Calculated properties

Pt in Fm-3m, Ru on Pt's site at the coherent twin boundary on (111) | RPBE on r²SCAN geometries (remark: not checked against measurements; this method finds another magnetic state) | E<sub>seg</sub> at the site nearest the fault plane, negative for binding: -0.007 eV | E<sub>seg</sub> at the most stable site near the fault, negative for binding: -0.022 eV
Ni<sub>2</sub>Si in Pnma, Cd<sub>Si</sub>, rich limits set by the pure elements or spontaneous vacancies, ignoring other compounds | r²SCAN (remark: not checked against measurements) | heat of solution of bulk cadmium at the Ni-rich limit: 0.67 eV | heat of solution of bulk cadmium at the Si-rich limit: 2.25 eV
the transition state of the gas-phase protolysis Mo(NH2)Cl4 + NH3 → Mo(NH2)2Cl3 + HCl, doublet path | ωB97X-D3(BJ) | Mo···Cl separation in the bond undergoing cleavage: 3.10 Å | Mo-Cl Mayer bond order (breaking bond): 0.27 | H···N separation in the bond undergoing cleavage: 1.59 Å | H-N Mayer bond order (breaking bond): 0.15 | forming Mo–N bond length: 2.01 Å | Mayer bond order between the bond-forming Mo and N atoms: 0.92
CuAu-ordered Ga<sub>0.5</sub>Al<sub>0.5</sub>As, K<sub>Al</sub>, an ordered alloy | DD-RSH-CAM | luminescence band width at 300 K for capture of an electron by the defect with charge -1: 0.30 eV
the reaction Rh(acac)(cod)* → Rh(acac)* + cod* on Rh(111) precovered with 5.1 O per nm², 1.57 nm² cell, acac: acetylacetonate, cod: 1,5-cyclooctadiene | harmonic transition-state theory on RPBE//rev-vdW-DF2 (remark: the barrier may be far too high, as the path may not begin at the reactant's lowest pose; any barrier to entering the layer is left out; only an estimate, as no saddle converged; may be too fast, as any rise to the separated fragments isn't counted) | log10 of the reactive sticking probability at 300 °C, assuming no blocking by the layer: -38.6
aqueous cleavage of the Si-Si bond of Si(OH)-Si at a corner of a ten-atom cage cut from silicon and capped with H, as on a (111) face (a cluster model of silicon) by water (helped by H3PO4), 3 further explicit waters, etchant at 1 mol/L, an alternative to the lowest path found, associative path | ωB97M-V/C-PCM//B3LYP-D4 (remark: this method missed its lab check; the vibrations don't confirm a saddle) | largest free energy barrier at 25 °C measured from the reactants or any preceding minimum: 116.8 kJ/mol
Q³ α-cristobalite SiO<sub>2</sub>(101) surface (4.9 SiOH nm⁻²), band of the rock of CH2 bonded to C and N (mixed with the rock of CH2 bonded to two C; the highest in wavenumber of 4 such; one mode per cell) at the reacting site after the step O-H* + SiMe3(NC4H8) → O-SiMe2(NC4H8)* + CH4, 1.6 nm² cell | GGA-PBEsol (remark: not checked against measurements; the product may have lower forms) | per-cell infrared absorption intensity for light polarized normal to the surface: 0.0 km/mol
alpha-Al<sub>2</sub>O<sub>3</sub> in R-3c, Zn<sub>Al</sub>–Y<sub>Al</sub> center, charge 0, spin 1/2, about C1 symmetry, nucleus: Y with 8 O at 2.07 to 3.04 Å, part of the defect, 4.19 Å from the atom with the most spin | DD-PBE0 on HSE06 geometries (remark: the isotropic part lacks core polarization) | ⁸⁹Y Fermi contact coupling a<sub>iso</sub>: -7.59 MHz | ⁸⁹Y dipolar hyperfine coupling constant T (A∥ = A<sub>iso</sub> + 2T): -2.24 MHz
Ca:Hf<sub>0.5</sub>Zr<sub>0.5</sub>O<sub>2</sub> in the antipolar Pbca phase, 6.25 cation% Ca, with compensating V_O on 3.12% of O sites, clamped to the polar phase's (111) plane at -2% biaxial strain, in its own lowest orientation, one quasi-random Hf15Zr15Ca2O62 cell | r²SCAN (remark: not checked against measurements) | calculated band gap (counting any defect levels): 4.38 eV
NbC in Fm-3m, in tension along [110], other stresses relaxed | GGA-PBEsol (remark: past the first instability in r2SCAN) | Cauchy stress at 40% tensile strain: 62.8 GPa | Cauchy stress at 42.5% tensile strain: 62.2 GPa | Cauchy stress at 45% tensile strain: 61.3 GPa
gaseous IrI2, name: iridium diiodide | binary-encounter-Bethe (BEB) theory on G0W0 levels//ωB97X-D3(BJ) (remark: not checked against measurements) | electron-impact TICS at 10 eV: 0.184 Å² | electron-impact TICS at 12 eV: 1.92 Å² | electron-impact TICS at 15 eV: 5.23 Å² | electron-impact TICS at 20 eV: 9.53 Å² | electron-impact TICS at 30 eV: 14.4 Å² | electron-impact TICS at 50 eV: 17.2 Å²
silicon vacancy close to the Si(001)/HfSiO<sub>4</sub> interface, 1.8 Å into the Si from interface 1, the upper (001) face of Si against HfSiO4, at a site bonded to 4 Si | HISS (remark: one site in one model; a metastable level in HSE06; a nearby site is lower; a lower state of another sort isn't counted; the defect moves or rebonds away from this site; includes a wider rearrangement of the stack; its rebonding leaves an atom further out short of a bond; not converged with the cell's size; the same calculation in HSE06 missed its lab check) | (0/-1) charge transition level above the Si VBM: 1.13 eV
bare Al(111), gain peak (mostly the rock of CH3 bonded to N; the 2nd highest in wavenumber of 3 such) in the infrared difference spectrum (after less before, reacting groups only, field normal to the surface, 20 cm-1 line width) of the step Hf(NMe2)4 → Hf(NMe2)3* + NMe2*, 1.1 nm² cell | r²SCAN+rVV10 (remark: not checked against measurements; the product may have lower forms) | gain in integrated IR intensity per cell, taken as that of one line of matching height: 6.7 km/mol
Mo<sub>60</sub>Si<sub>15</sub>C<sub>25</sub> in amorphous form, melt-quenched | GGA-PBEsol (remark: some light atoms bonded to each other; a learned potential made the glass) | dens.: 8.37 g/cm^3
polar orthorhombic HfO<sub>2</sub> in Pca2<sub>1</sub>, Sc<sub>Hf</sub>–Al<sub>Hf</sub> center, charge -1, spin 1/2, about C1 symmetry, nucleus: O with 1 Al at 1.91 Å, 1 Hf at 2.29 Å and 1 Sc at 2.57 Å, with the most spin | DD-PBE0 on HSE06 geometries (remark: this charge is never the stable one; the electron may be partly the host's own) | ¹⁷O isotropic hyperfine coupling constant: -45.0 MHz | ¹⁷O anisotropic HFCC A<sub>aniso</sub> (A∥ = A<sub>iso</sub> + 2A_aniso): -115 MHz | quadrupolar coupling constant χ of oxygen-17: -12.2 MHz | Voronoi spin population of the atom: 0.749 electrons
polar orthorhombic (Pca21) HfO2 with K on 6.25% of the cation sites and compensating vacancies on 4.69% of the O sites, stress-free, one quasi-random Hf30K2O61 cell, single domain, axis 1 the long one and 3 along the polarization as counted from fluorite | r²SCAN (remark: not checked against measurements; the polar phase is strongly distorted) | piezoelectric charge constant d33: -2.3 pm/V | piezoelectric charge constant d31: -3.3 pm/V | piezoelectric charge constant d32: -2.6 pm/V | piezoelectric charge constant d15: -2.9 pm/V | piezoelectric charge constant d24: 6.1 pm/V | d33,f (clamped film, along c): -3.96 pm/V
amorphous Ga-Zn oxide (Ga:Zn = 5:1), O atom (bonded to 3 Ga; 2.81 Å from the defect) at interstitial H (charge -1; as a hydroxyl; nearest metals Ga at 2.4 Å, Zn at 2.5 Å, Zn at 2.5 Å, Ga at 2.6 Å and Ga at 2.7 Å) | HSE06 on r²SCAN geometries (remark: such values missed their lab check; a learned potential made the glass; metals trap two of the electrons; includes a lasting rearrangement of the glass) | C_Q(¹⁷O): 6.02 MHz
gas-phase dissociative electron attachment e⁻ + GaCl2(hmds) → GaCl(hmds) + Cl⁻, hmds: bis(trimethylsilyl)amido | B2GP-PLYP-D3(BJ)//ωB97X-D3(BJ) (remark: not checked against measurements) | 0 K thermochemical limit for the reaction: 0.80 eV
6-layer WS<sub>2</sub> multilayer stacked AbA BcB CaC AbA CaC AbA from the bottom up, sites lettered from the bottom, anions in capitals | HSE06 on r²SCAN+rVV10 geometries (remark: not checked against measurements) | calculated band gap: 1.60 eV
F-decorated V_O near the interface of SiO<sub>2</sub> on relaxed (unstrained) Si<sub>0.5</sub>Ge<sub>0.5</sub>(001), 0.0 Å into the amorphous SiO2 from interface 1 | HISS (remark: one site in one model; its depth differs with its charge; not checked against measurements) | binding energy of F relative to a free F atom (positive if bound), charge state 0 before and after binding: 3.76 eV | binding energy of F relative to a free F atom (positive if bound), charge state -1 before and after binding: 6.76 eV | binding energy relative to an isolated F atom with the Fermi level at the conduction band minimum of Si<sub>0.5</sub>Ge<sub>0.5</sub> (positive = bound): 4.16 eV
β-Si<sub>3</sub>N<sub>4</sub>(0001) with NH<sub>2</sub> and NH coverages of 6.0 and 6.0 nm⁻², band of the Si-N stretch of NH2 bonded to Si (3 modes per cell) at the reacting site before the step N-H* + Si(nPr)(OMe)3 → N-Si(nPr)(OMe)2* + MeOH, 1.5 nm² cell | GGA-PBEsol (remark: not checked against measurements) | per-cell infrared absorption intensity for light polarized normal to the surface: 54 km/mol
otherwise clean Si<sub>0.5</sub>Ge<sub>0.5</sub>(001)-(2×1) coherently strained to Si (−2.0% strain), reaction SbH* → Sb* + H* (decomposition of an adsorbed fragment; the group's H moves to a surface Ge atom that is bonded to its site) bridging neighbouring atoms of two dimers in one row (Si and Si), 2.36 nm² cell | transition-state theory on RPBE//r²SCAN+rVV10 (remark: r2SCAN+rVV10 missed its lab check on barriers; one random arrangement of the alloy; the reference surface relaxed to a lower form) | decadic logarithm of the kinetic constant for passing over the barrier, k in s⁻¹, at 400 °C: 8.2 | decadic logarithm of the kinetic constant for passing over the barrier, k in s⁻¹, at 600 °C: 9.2 | decadic logarithm of the kinetic constant for passing over the barrier, k in s⁻¹, at 800 °C: 9.9 | decadic logarithm of the kinetic constant for passing over the barrier, k in s⁻¹, at 1000 °C: 10.3
amorphous InGaZnO_x (In/Ga/Zn molar ratio 1/3/6), Zn atom (with a share of the trapped electrons; neighbours O at 1.93, 2.04 and 2.06 Å; nearest metal Ga at 2.53 Å; 1.64 Å from the defect) at an O vacancy (charge 0; the missing O was bonded to 1 Ga and 3 Zn; nearest metals Ga at 1.6 Å, Zn at 1.6 Å, Zn at 2.1 Å, Zn at 2.4 Å and Ga at 3.4 Å) | r²SCAN ΔSCF (remark: not checked against measurements; a learned potential made the glass) | Zn 2p chemical shift in binding energy, referenced to the average of all Zn sites in the defect-free film: 0.04 eV
amorphous-phase InGaZnO<sub>4</sub>, O atom (of a hydroxyl; neighbours In at 2.10 Å (which has 6 O), In at 2.14 Å (5 O); H at 0.995 Å; 1.0 Å from the defect) at interstitial H (charge +1; as a hydroxyl; nearest metals Zn at 2.6 Å, In at 2.6 Å, Ga at 2.6 Å, In at 2.7 Å and Zn at 2.8 Å) | r²SCAN (remark: not checked against measurements; a learned potential made the glass; includes a lasting rearrangement of the glass; without the cell's charged background, about 0.2 eV higher per unit of positive charge; with the core hole its sign may differ) | O 1s binding energy shift in the initial-state approximation, relative to the O mean in the pristine film: -0.05 eV | initial-state O 1s core-level binding energy shift relative to the same atom in the defect-free structure: 0.51 eV
oxygen interstitial in the subsurface region of Pd(111), the most weakly bound atom of an adsorbed layer of 10.1 O atoms/nm² (6 per cell), with the others left on the surface, most stable site up to 2.15 Å deep | r²SCAN+rVV10 on rescaled rev-vdW-DF2 geometries (remark: the same calculation in rev-vdW-DF2 missed its lab check on pure metals; a host atom moved far off its site; metastable, as a structure with a displaced host atom lies lower) | ΔE relative to on-surface O: -0.15 eV
substrate-free HfO<sub>2</sub> film 6 cation layers thick, cut parallel to the (001) plane of the antipolar Pbca crystal, indexed on a 10.0 × 5.2 × 5.0 Å cell, bare, doped with 1 Si for Hf per 52 Å² cell, dopants in the second cation layer | r²SCAN on r²SCAN+rVV10 geometries (remark: not checked against measurements; includes a lasting rearrangement of the host) | energy to dissolve Si, consuming low cristobalite and producing monoclinic HfO<sub>2</sub>: 0.802 eV per Si | change in E<sub>vac</sub>(dopant side) − E<sub>vac</sub>(far side) due to doping: -0.34 eV
perovskite SrHfO<sub>3</sub>:In,F (1 In_Hf + 1 F_O per 8 f.u.), lowest arrangement found, stress-free, space group P1, pseudocubic axes a ≤ b ≤ c | PBEsol on r²SCAN+rVV10 geometries (remark: not checked against measurements) | average Born effective charge of Sr along the a axis: 2.51 e | average Born effective charge of Sr along the b axis: 2.51 e | mean strontium Born dynamical charge along c: 2.49 e | average Born effective charge of Hf along the a axis: 5.63 e | average Born effective charge of Hf along the b axis: 5.61 e | mean hafnium Born dynamical charge along c: 5.51 e
a-In-Ga-O (cation ratio In:Ga = 1:2), O atom (bonded to 3 Ga; 3.78 Å from the defect) at an O vacancy holding one H (charge -1; as H on metal; the missing O was bonded to 3 Ga; nearest metals Ga at 1.6 Å, In at 2.2 Å, Ga at 2.3 Å, Ga at 2.9 Å and Ga at 3.4 Å) | LAK on r²SCAN geometries (remark: such values missed their lab check; a learned potential made the glass; metals trap two of the electrons, and in HSE06 such forms are almost never as stable as charge +1) | C_Q(¹⁷O): 5.51 MHz
single interstitial Mo atom in a-ZrO<sub>2</sub>, charge 0, mean over cells | HSE06 on r²SCAN geometries (remark: not checked against measurements; a learned potential made the glass; an electronic state is unsure) | activation barrier for moving 10 Å from the ground-state site: 3.50 eV
sinoite (Si<sub>2</sub>N<sub>2</sub>O), F<sub>O</sub>, net spin 0 μB at charge +1 and 1 μB at charge 0 | r²SCAN (remark: one charge is never the lowest (negative U); one vibration describes it poorly; such barriers missed their lab check, and real ones can be far lower) | classical thermal barrier for hole capture from the 1D configuration-coordinate model, starting charge state 0: 0.45 eV
BAs in F-43m, under a constant hydrostatic pressure of 4 GPa, in tension along [100], other stresses relaxed, stress and strain counted from the hydrostatic state | r²SCAN | Cauchy stress at 30% tensile strain: 57.7 GPa | Cauchy stress at 32.5% tensile strain: 58.1 GPa | Cauchy stress at 35% tensile strain: 57.5 GPa | Cauchy stress at 37.5% tensile strain: 55.8 GPa
reaction Co(Me-amd)2* → Co(Me-amd)* + Me-amd* on Si-terminated CoSi2(111) precovered with 6.1 Co per nm², 1.49 nm² cell, Me-amd: N,N'-dimethylacetamidinate | rev-vdW-DF2 (remark: this method missed its lab check on clean surfaces' barriers; the barrier may be too high, as the path starts above the reactants' lowest state; DFT didn't follow the whole path) | energy barrier for the surface reaction from the adsorbed initial state: 0.87 eV | energy of the activated complex relative to the reactant in the gas phase: -3.29 eV